Calculated properties

With HSE06 ΔSCF on r2SCAN geometries, we obtain for Hf on Si's site next to a vacancy of N in β-Si3N4 in P63/m (charge -3, on the N site with 3 Si at 1.73 to 1.74 Å, atom: Hf with 3 N at 2.05 to 2.09 Å and 2 Si at 2.57 Å, part of the defect) (remark: such values missed their lab check, which had only other elements; the frozen core may make Hf's shifts 10 to 20% too large) a core-level Hf 4f binding-energy shift (relative to Hf on Si's site at charge 0) of -3.79 eV.
With PBEsol ΔSCF on HSE06 geometries, we obtain for a Hf atom (bonded to 6 O at 2.02 to 2.34 Å; 2.1 Å from the defect's centre; 6.3 Å into the orthorhombic Hf0.5Zr0.5O2 from the interface) at an O vacancy (charge -2; 5.9 Å into the orthorhombic Hf0.5Zr0.5O2 from the interface) in a stack of orthorhombic Hf<sub>0.5</sub>Zr<sub>0.5</sub>O<sub>2</sub>(100) slab supported on non-crystalline SiO<sub>2</sub> (remark: atoms' shifts narrowly missed their lab check; one small model of the interface; the alloy is an ordered stand-in; the frozen core made Hf's shifts 21% too large in test molecules) a core-level Hf 4f binding-energy shift (relative to the same atom without the defect) of -0.95 eV, an initial-state part of the Hf 4f shift (relative to the same atom without the defect) of -0.38 eV and a final-state (screening) part of the Hf 4f shift (relative to the same atom without the defect) of -0.57 eV.
Calculations on a Hf atom (bonded to 5 O at 2.01 to 2.19 Å and 1 F at 2.11 Å; bonded to the added F; 5.7 Å into the amorphous HfO2 from the other interface) at an O vacancy with added F (charge +1; 5.5 Å into the amorphous HfO2 from the interface) in a stack of amorphous In<sub>2</sub>O<sub>3</sub> capped with amorphous HfO<sub>2</sub> with PBEsol ΔSCF on HSE06 geometries (remark: atoms' shifts narrowly missed their lab check; one small model of the interface; the frozen core made Hf's shifts 21% too large in test molecules) yield a core-level Hf 4f binding-energy shift (relative to the same atom without the defect) of 0.67 eV, an initial-state part of the Hf 4f shift (relative to the same atom without the defect) of 0.70 eV and a final-state (screening) part of the Hf 4f shift (relative to the same atom without the defect) of -0.03 eV.
Calculations on a Hf atom (bonded to 7 O at 2.04 to 2.50 Å; bonded to the added O; 3.2 Å into the amorphous HfO2 from the electrode's outer plane) at interstitial O (1.4 Å outside the electrode's outer plane) in a stack of W(110)–amorphous HfO<sub>2</sub>–W(110) junction with O added at an areal density of 6.2 nm⁻² with PBEsol ΔSCF on r2SCAN geometries (remark: atoms' shifts narrowly missed their lab check; one small model of the interface; the stack has a lower, rebuilt form; without the defect, a final state screened by an electron from the metal, up to 1 eV under the poorly screened one; a final state screened by an electron from the metal, up to 1 eV under the poorly screened one; the frozen core made Hf's shifts 21% too large in test molecules) yield a core-level Hf 4f binding-energy shift (relative to the same atom without the defect) of 0.30 eV, an initial-state part of the Hf 4f shift (relative to the same atom without the defect) of 0.16 eV and a final-state (screening) part of the Hf 4f shift (relative to the same atom without the defect) of 0.14 eV.
Calculations on a Hf atom (bonded to 7 O at 1.99 to 2.38 Å; 1.9 Å from the defect's centre; 5.1 Å into the amorphous HfO2 from the SiO2/HfO2 interface nearest the channel's lower face) at an O vacancy (charge +2; 4.8 Å into the amorphous HfO2 from the SiO2/HfO2 interface nearest the channel's upper face) in a stack of HfO<sub>2</sub>-on-SiO<sub>2</sub> dielectric stack on the (110) surface of silicon with HSE06 ΔSCF (remark: atoms' shifts narrowly missed their lab check; one small model of the interface; includes a wider rearrangement of the stack; a final state kept from drawing electrons into an empty level; the frozen core made Hf's shifts 21% too large in test molecules) yield a core-level Hf 4f binding-energy shift (relative to the mean line inside the amorphous HfO2 without the defect) of 0.67 eV.
With r2SCAN ΔSCF on HSE06 geometries, we obtain for a Hf atom (bonded to 6 O at 2.01 to 2.24 Å; 2.5 Å from the defect's centre; 4.3 Å into the amorphous HfO2 from the interface) at an O vacancy (charge +2; 3.1 Å into the amorphous HfO2 from the interface) in a stack of amorphous InGaZn<sub>4</sub>O<sub>7</sub> capped with amorphous HfO<sub>2</sub> (remark: atoms' shifts narrowly missed their lab check; one small model of the interface; includes a wider rearrangement of the stack; the frozen core made Hf's shifts 21% too large in test molecules) a core-level Hf 4f binding-energy shift (relative to the same atom without the defect) of -0.09 eV.
Calculations on a Hf atom (bonded to 6 O at 2.05 to 2.30 Å; 2.1 Å from the defect's centre; 4.1 Å into the monoclinic HfO2 from the interface) at an O vacancy (charge 0; 5.9 Å into the monoclinic HfO2 from the interface) in a stack of layer of (001)-oriented m-HfO<sub>2</sub> with an amorphous SiO<sub>2</sub> underlayer with HSE06 ΔSCF (remark: atoms' shifts narrowly missed their lab check; one small model of the interface; the frozen core made Hf's shifts 21% too large in test molecules) yield a core-level Hf 4f binding-energy shift (relative to the same atom without the defect) of -0.80 eV.
With r2SCAN ΔSCF on HSE06 geometries, we obtain for a Hf atom (bonded to 6 O at 1.98 to 2.37 Å; 5.6 Å from the defect's centre; 1.3 Å into the amorphous HfO2 from the interface) at an O vacancy with added H (charge +3; 4.2 Å into the amorphous InGa3Zn2O8 from the interface) in a stack of amorphous HfO2 on amorphous InGa3Zn2O8 (remark: atoms' shifts narrowly missed their lab check; one small model of the interface; includes a wider rearrangement of the stack; atoms move off their sites; the passivant doesn't stay bonded at the defect; the frozen core made Hf's shifts 21% too large in test molecules) a core-level Hf 4f binding-energy shift (relative to the same atom without the defect) of 0.41 eV.
Calculations on a Hf atom (bonded to 6 O at 2.04 to 2.24 Å and 1 Hf at 3.73 Å; 2.1 Å from the defect's centre; 6.0 Å into the amorphous HfO2 from the other interface) at an O vacancy (charge 0; 4.4 Å into the amorphous HfO2 from the interface) in a stack of amorphous In<sub>3</sub>GaZn<sub>2</sub>O<sub>8</sub> capped with amorphous HfO<sub>2</sub> with HSE06 ΔSCF (remark: atoms' shifts narrowly missed their lab check; one small model of the interface; the frozen core made Hf's shifts 21% too large in test molecules) yield a core-level Hf 4f binding-energy shift (relative to the same atom without the defect) of -0.56 eV.
Calculations on the (Hf<sub>Al</sub> + O<sub>N</sub>) complex in w-AlN (charge -2, atom: Hf with 1 O at 2.09 Å and 3 N at 2.12 to 2.15 Å, part of the defect) with r2SCAN ΔSCF (remark: such values missed their lab check, which had only other elements; the frozen core may make Hf's shifts 10 to 20% too large) yield a core-level Hf 4f binding-energy shift (relative to Hf on Al's site at charge +1) of -2.99 eV, an initial-state part of the Hf 4f shift (relative to Hf on Al's site at charge +1) of -2.42 eV and a final-state (screening) part of the Hf 4f shift (relative to Hf on Al's site at charge +1) of -0.57 eV.
With PBEsol ΔSCF on r2SCAN geometries, we obtain for a Hf atom (bonded to 7 O at 2.08 to 2.22 Å; 1.9 Å from the defect's centre; 5.1 Å into the monoclinic HfO2(010) from the electrode's outer plane) at an O vacancy (4.1 Å into the monoclinic HfO2(010) from the electrode's outer plane) in a stack of m-HfO<sub>2</sub>(010) between Pt(111) electrodes (remark: atoms' shifts narrowly missed their lab check; one small model of the interface; atoms move off their sites; the defect has rebonded away from its first site; the shift's zero is unsure by a few tenths of an eV; the frozen core made Hf's shifts 21% too large in test molecules) a core-level Hf 4f binding-energy shift (relative to the mean line 3 to 5.5 Å from the metal in the monoclinic HfO2(010) without the defect) of 0.33 eV, an initial-state part of the Hf 4f shift (relative to the mean line 3 to 5.5 Å from the metal in the monoclinic HfO2(010) without the defect) of 0.44 eV and a final-state (screening) part of the Hf 4f shift (relative to the mean line 3 to 5.5 Å from the metal in the monoclinic HfO2(010) without the defect) of -0.11 eV.
With r2SCAN ΔSCF on HSE06+D3(BJ) geometries, we obtain for a Hf atom (bonded to 5 O at 1.99 to 2.18 Å and 1 Hf at 3.56 Å; 2.0 Å from the defect's centre; 5.1 Å into the amorphous HfO2 from the interface) at an O vacancy (charge +1; spin moment 1 μB; 3.2 Å into the amorphous HfO2 from the interface) in a stack of amorphous HfO<sub>2</sub> film on a monolayer of WS<sub>2</sub> (remark: atoms' shifts narrowly missed their lab check; one small model of the interface; the mean of any spin-split line; the frozen core made Hf's shifts 21% too large in test molecules) a core-level Hf 4f binding-energy shift (relative to the same atom without the defect) of 0.17 eV.
Calculations on the (Al<sub>Hf</sub> + S<sub>O</sub>) complex in monoclinic HfO<sub>2</sub> (charge -1, on the O site with 4 Hf at 2.14 to 2.25 Å, atom: Hf with 6 O at 2.02 to 2.25 Å and 1 S at 2.48 Å, 2.5 Å from the defect) with PBEsol ΔSCF on r2SCAN geometries (remark: such values missed their lab check, which had only other elements; the frozen core may make Hf's shifts 10 to 20% too large) yield a core-level Hf 4f binding-energy shift (relative to the perfect crystal) of -0.58 eV.
Calculations on a Hf atom (bonded to 6 O at 1.95 to 2.29 Å; 2.4 Å from the defect's centre; 3.5 Å into the amorphous HfO2 from the interface) at an O vacancy (charge +2; 5.1 Å into the amorphous HfO2 from the interface) in a stack of amorphous HfO2 on amorphous Al2O3 with HSE06 ΔSCF (remark: atoms' shifts narrowly missed their lab check; one small model of the interface; includes a wider rearrangement of the stack; the frozen core made Hf's shifts 21% too large in test molecules) yield a core-level Hf 4f binding-energy shift (relative to the mean line inside the amorphous HfO2 without the defect) of 0.49 eV.
With PBEsol ΔSCF on HSE06+D3(BJ) geometries, we obtain for a Hf atom (bonded to 7 O at 2.02 to 2.29 Å; 2.1 Å from the defect's centre; 2.3 Å into the amorphous HfO2 from the interface) at an O dangling bond (backed by one Hf) (charge +1; 0.3 Å into the amorphous HfO2 from the interface) in a stack of amorphous HfO<sub>2</sub> film on a monolayer of WSe<sub>2</sub> (remark: atoms' shifts narrowly missed their lab check; one small model of the interface; includes a wider rearrangement of the stack; atoms move off their sites; the frozen core made Hf's shifts 21% too large in test molecules) a core-level Hf 4f binding-energy shift (relative to the same atom without the defect) of 0.72 eV, an initial-state part of the Hf 4f shift (relative to the same atom without the defect) of 0.99 eV and a final-state (screening) part of the Hf 4f shift (relative to the same atom without the defect) of -0.27 eV.
With r2SCAN ΔSCF on HSE06 geometries, we obtain for a Hf atom (bonded to 5 O at 2.05 to 2.12 Å; 2.1 Å from the defect's centre; 1.3 Å into the amorphous HfO2 from the interface) at an O vacancy (charge 0; 1.8 Å into the amorphous HfO2 from the interface) in a stack of amorphous InGaZnO<sub>4</sub> capped with amorphous HfO<sub>2</sub> (remark: atoms' shifts narrowly missed their lab check; one small model of the interface; this charge may be bound only by the small cell; the frozen core made Hf's shifts 21% too large in test molecules) a core-level Hf 4f binding-energy shift (relative to the mean line inside the amorphous HfO2 without the defect) of -0.57 eV.